| crystal | case | functional | remark | result |
|---|---|---|---|---|
| isolated system of one neutral bromine atom and one neutral technetium atom | lowest-energy electronic solution found, vs. two non-interacting atoms | scalar-relativistic CCSD(T) | not checked against measurements | potential energy of interaction with the atoms 1.6 Å apart 10.79 eV; potential energy of interaction with the atoms 1.8 Å apart 2.157 eV; potential energy of interaction with the atoms 2 Å apart -1.395 eV |
| isolated system of one neutral niobium atom and one neutral iridium atom | lowest-energy electronic solution found, vs. two non-interacting atoms | scalar-relativistic MP2 | not checked against measurements; lacks spin-orbit coupling, which matters here; far from CCSD(T), as second order isn't enough | potential energy of interaction with the atoms 1.5 Å apart 9.893 eV; potential energy of interaction with the atoms 1.6 Å apart 1.527 eV; potential energy of interaction with the atoms 1.8 Å apart -6.353 eV |
| isolated system of one neutral argon atom and one neutral iodine atom | lowest-energy electronic solution found, vs. two non-interacting atoms | scalar-relativistic Hartree-Fock | not checked against measurements | potential energy of interaction with the atoms 2 Å apart 6.745 eV; potential energy of interaction with the atoms 2.2 Å apart 3.715 eV; potential energy of interaction with the atoms 2.4 Å apart 2.050 eV; potential energy of interaction with the atoms 2.6 Å apart 1.131 eV; potential energy of interaction with the atoms 2.8 Å apart 0.621 eV; potential energy of interaction with the atoms 3 Å apart 0.338 eV |
| isolated system of one neutral titanium atom and one neutral technetium atom | lowest-energy electronic solution found, vs. two non-interacting atoms | scalar-relativistic ωB97M-V | not checked against measurements | potential energy of interaction with the atoms 0.25 Å apart 9786.4 eV; potential energy of interaction with the atoms 0.3 Å apart 6522.3 eV; potential energy of interaction with the atoms 0.35 Å apart 4369.5 eV; potential energy of interaction with the atoms 0.4 Å apart 3035.4 eV; potential energy of interaction with the atoms 0.45 Å apart 2182.0 eV; potential energy of interaction with the atoms 0.5 Å apart 1603.9 eV |
| isolated system of one neutral vanadium atom and one neutral arsenic atom | lowest-energy electronic solution found, vs. two non-interacting atoms | scalar-relativistic Hartree-Fock | not checked against measurements | potential energy of interaction with the atoms 0.6 Å apart 701.3 eV; potential energy of interaction with the atoms 0.7 Å apart 425.3 eV; potential energy of interaction with the atoms 0.8 Å apart 271.7 eV; potential energy of interaction with the atoms 0.9 Å apart 176.2 eV; potential energy of interaction with the atoms 1 Å apart 113.1 eV; potential energy of interaction with the atoms 1.1 Å apart 72.92 eV |
| isolated system of one neutral chlorine atom and one neutral xenon atom | lowest-energy electronic solution found, vs. two non-interacting atoms | scalar-relativistic LDA | not checked against measurements | potential energy of interaction with the atoms 0.25 Å apart 9483.5 eV; potential energy of interaction with the atoms 0.3 Å apart 6289.1 eV; potential energy of interaction with the atoms 0.35 Å apart 4240.9 eV; potential energy of interaction with the atoms 0.4 Å apart 2976.0 eV; potential energy of interaction with the atoms 0.45 Å apart 2165.4 eV; potential energy of interaction with the atoms 0.5 Å apart 1626.4 eV |
| isolated system of one neutral beryllium atom and one neutral ruthenium atom | lowest-energy electronic solution found, vs. two non-interacting atoms | scalar-relativistic MP2 | not checked against measurements | potential energy of interaction with the atoms 0.125 Å apart 8157.3 eV; potential energy of interaction with the atoms 0.15 Å apart 5898.4 eV; potential energy of interaction with the atoms 0.2 Å apart 3460.0 eV; potential energy of interaction with the atoms 0.25 Å apart 2244.1 eV; potential energy of interaction with the atoms 0.3 Å apart 1509.5 eV; potential energy of interaction with the atoms 0.35 Å apart 1033.7 eV |
| isolated system of one neutral arsenic atom and one neutral rhenium atom | lowest-energy electronic solution found, vs. two non-interacting atoms | scalar-relativistic ωB97M-V | not checked against measurements | potential energy of interaction with the atoms 0.35 Å apart 8505.9 eV; potential energy of interaction with the atoms 0.4 Å apart 5792.0 eV; potential energy of interaction with the atoms 0.45 Å apart 4079.5 eV; potential energy of interaction with the atoms 0.5 Å apart 2930.6 eV; potential energy of interaction with the atoms 0.6 Å apart 1533.5 eV; potential energy of interaction with the atoms 0.7 Å apart 845.3 eV |
| isolated system of one neutral rubidium atom and one neutral molybdenum atom | lowest-energy electronic solution found, vs. two non-interacting atoms | scalar-relativistic MP2 | not checked against measurements; less sure, as one determinant describes the pair poorly | potential energy of interaction with the atoms 2.2 Å apart 2.295 eV; potential energy of interaction with the atoms 2.4 Å apart 1.178 eV; potential energy of interaction with the atoms 2.6 Å apart 0.482 eV; potential energy of interaction with the atoms 2.8 Å apart 0.045 eV; potential energy of interaction with the atoms 3 Å apart -0.218 eV |
| isolated system of one neutral manganese atom and one neutral copper atom | lowest-energy electronic solution found, vs. two non-interacting atoms | scalar-relativistic r2SCAN | not checked against measurements | potential energy of interaction with the atoms 0.6 Å apart 606.4 eV; potential energy of interaction with the atoms 0.7 Å apart 339.6 eV; potential energy of interaction with the atoms 0.8 Å apart 201.3 eV; potential energy of interaction with the atoms 0.9 Å apart 122.6 eV; potential energy of interaction with the atoms 1 Å apart 75.50 eV; potential energy of interaction with the atoms 1.1 Å apart 47.09 eV |
| an isolated pair of neutral Ti and Os atoms | lowest electronic state found, relative to the separate atoms | scalar-relativistic r2SCAN | not checked against measurements; r2SCAN's free Ti atom has a configuration that isn't the lowest in CCSD(T); lacks spin-orbit coupling, which matters here | potential energy of interaction with the atoms 1 Å apart 126.3 eV; potential energy of interaction with the atoms 1.1 Å apart 73.04 eV; potential energy of interaction with the atoms 1.2 Å apart 40.59 eV; potential energy of interaction with the atoms 1.3 Å apart 20.71 eV; potential energy of interaction with the atoms 1.4 Å apart 8.740 eV; potential energy of interaction with the atoms 1.5 Å apart 1.754 eV |
| isolated system of one neutral chlorine atom and one neutral titanium atom | lowest-energy electronic solution found, vs. two non-interacting atoms | scalar-relativistic r2SCAN | not checked against measurements | potential energy of interaction with the atoms 0.5 Å apart 821.4 eV; potential energy of interaction with the atoms 0.6 Å apart 492.6 eV; potential energy of interaction with the atoms 0.7 Å apart 310.8 eV |
| an isolated pair of neutral K and Hg atoms | lowest electronic state found, relative to the separate atoms | scalar-relativistic LDA | not checked against measurements | potential energy of interaction with the atoms 1.3 Å apart 49.82 eV; potential energy of interaction with the atoms 1.4 Å apart 34.20 eV; potential energy of interaction with the atoms 1.5 Å apart 23.76 eV; potential energy of interaction with the atoms 1.6 Å apart 16.72 eV; potential energy of interaction with the atoms 1.8 Å apart 8.578 eV; potential energy of interaction with the atoms 2 Å apart 4.572 eV |
| isolated system of one neutral zirconium atom and one neutral iodine atom | lowest-energy electronic solution found, vs. two non-interacting atoms | scalar-relativistic ωB97M-V | not checked against measurements | potential energy of interaction with the atoms 0.8 Å apart 621.7 eV; potential energy of interaction with the atoms 0.9 Å apart 395.4 eV; potential energy of interaction with the atoms 1 Å apart 262.9 eV; potential energy of interaction with the atoms 1.1 Å apart 179.0 eV; potential energy of interaction with the atoms 1.2 Å apart 123.2 eV; potential energy of interaction with the atoms 1.3 Å apart 85.42 eV |
| an isolated pair of neutral Li and Nb atoms | lowest electronic state found, relative to the separate atoms | scalar-relativistic MP2 | not checked against measurements | potential energy of interaction with the atoms 1.4 Å apart 5.217 eV; potential energy of interaction with the atoms 1.5 Å apart 3.797 eV; potential energy of interaction with the atoms 1.6 Å apart 2.656 eV; potential energy of interaction with the atoms 1.8 Å apart 0.921 eV; potential energy of interaction with the atoms 2 Å apart -0.002 eV |
| an isolated pair of neutral V and Kr atoms | lowest electronic state found, relative to the separate atoms | scalar-relativistic PBE0 | not checked against measurements | potential energy of interaction with the atoms 0.6 Å apart 802.5 eV; potential energy of interaction with the atoms 0.7 Å apart 492.6 eV; potential energy of interaction with the atoms 0.8 Å apart 309.3 eV; potential energy of interaction with the atoms 0.9 Å apart 195.5 eV; potential energy of interaction with the atoms 1 Å apart 126.5 eV; potential energy of interaction with the atoms 1.1 Å apart 83.57 eV |
| isolated system of one neutral cobalt atom and one neutral zirconium atom | lowest-energy electronic solution found, vs. two non-interacting atoms | scalar-relativistic CCSD(T) | not checked against measurements | potential energy of interaction with the atoms 0.8 Å apart 292.0 eV; potential energy of interaction with the atoms 0.9 Å apart 166.2 eV; potential energy of interaction with the atoms 1.3 Å apart 17.18 eV; potential energy of interaction with the atoms 1.4 Å apart 8.248 eV; potential energy of interaction with the atoms 1.5 Å apart 3.286 eV; potential energy of interaction with the atoms 1.6 Å apart 0.396 eV |
| isolated system of one neutral chlorine atom and one neutral lanthanum atom | lowest-energy electronic solution found, vs. two non-interacting atoms | scalar-relativistic MP2 | not checked against measurements | potential energy of interaction with the atoms 0.9 Å apart 249.4 eV; potential energy of interaction with the atoms 1 Å apart 170.5 eV; potential energy of interaction with the atoms 1.1 Å apart 116.9 eV; potential energy of interaction with the atoms 1.2 Å apart 78.30 eV; potential energy of interaction with the atoms 1.3 Å apart 51.95 eV; potential energy of interaction with the atoms 1.4 Å apart 34.35 eV |
| isolated system of one neutral potassium atom and one neutral cobalt atom | lowest-energy electronic solution found, vs. two non-interacting atoms | scalar-relativistic Hartree-Fock | not checked against measurements | potential energy of interaction with the atoms 0.2 Å apart 9689.8 eV; potential energy of interaction with the atoms 0.25 Å apart 6032.2 eV; potential energy of interaction with the atoms 0.3 Å apart 3894.2 eV; potential energy of interaction with the atoms 0.35 Å apart 2606.3 eV; potential energy of interaction with the atoms 0.4 Å apart 1818.0 eV; potential energy of interaction with the atoms 0.45 Å apart 1319.5 eV |
| isolated system of one neutral bromine atom and one neutral rubidium atom | lowest-energy electronic solution found, vs. two non-interacting atoms | scalar-relativistic ωB97M-V | not checked against measurements | potential energy of interaction with the atoms 0.7 Å apart 652.0 eV; potential energy of interaction with the atoms 0.8 Å apart 403.2 eV; potential energy of interaction with the atoms 0.9 Å apart 263.8 eV; potential energy of interaction with the atoms 1 Å apart 178.0 eV; potential energy of interaction with the atoms 1.1 Å apart 121.7 eV; potential energy of interaction with the atoms 1.2 Å apart 83.44 eV |
| isolated system of one neutral vanadium atom and one neutral tantalum atom | lowest-energy electronic solution found, vs. two non-interacting atoms | scalar-relativistic ωB97M-V | not checked against measurements; lacks spin-orbit coupling, which matters here | potential energy of interaction with the atoms 1 Å apart 121.9 eV; potential energy of interaction with the atoms 1.1 Å apart 71.86 eV; potential energy of interaction with the atoms 1.2 Å apart 41.78 eV; potential energy of interaction with the atoms 1.3 Å apart 23.50 eV; potential energy of interaction with the atoms 1.4 Å apart 12.62 eV; potential energy of interaction with the atoms 1.5 Å apart 6.103 eV |
| an isolated pair of neutral Co and Nb atoms | lowest electronic state found, relative to the separate atoms | scalar-relativistic Hartree-Fock | not checked against measurements | potential energy of interaction with the atoms 0.6 Å apart 991.5 eV; potential energy of interaction with the atoms 0.7 Å apart 534.9 eV; potential energy of interaction with the atoms 0.8 Å apart 297.1 eV; potential energy of interaction with the atoms 0.9 Å apart 172.6 eV; potential energy of interaction with the atoms 1 Å apart 104.4 eV; potential energy of interaction with the atoms 1.1 Å apart 64.61 eV |
| isolated system of one neutral gold atom and one neutral thallium atom | lowest-energy electronic solution found, vs. two non-interacting atoms | scalar-relativistic r2SCAN | not checked against measurements; lacks spin-orbit coupling, which matters here | potential energy of interaction with the atoms 1.2 Å apart 163.5 eV; potential energy of interaction with the atoms 1.3 Å apart 107.0 eV; potential energy of interaction with the atoms 1.4 Å apart 70.27 eV; potential energy of interaction with the atoms 1.5 Å apart 45.31 eV; potential energy of interaction with the atoms 1.6 Å apart 28.57 eV; potential energy of interaction with the atoms 1.8 Å apart 9.832 eV |
| isolated system of one neutral oxygen atom and one neutral neon atom | lowest-energy electronic solution found, vs. two non-interacting atoms | scalar-relativistic r2SCAN | not checked against measurements | potential energy of interaction with the atoms 0.7 Å apart 65.55 eV; potential energy of interaction with the atoms 0.8 Å apart 37.67 eV; potential energy of interaction with the atoms 0.9 Å apart 22.51 eV; potential energy of interaction with the atoms 1 Å apart 14.07 eV; potential energy of interaction with the atoms 1.1 Å apart 9.235 eV; potential energy of interaction with the atoms 1.2 Å apart 6.405 eV |